Computed values

Compound	System	Method	Ground-state Bader charge of Hf [e]	Bader charge of Hf with the core hole (hole charge included) [e]
monoclinic HfO₂(001) hydroxylated to 7.6 bridged OH groups/nm²	surface Hf atom (bonded to 6 O, and to O of the adsorbate; 1.2 Å below the adsorbate-free surface's top heavy atom) beside intact adsorbed N2O, surface coverage 0.95 nm⁻²	r2SCAN on r2SCAN+rVV10 geometries	2.62	2.77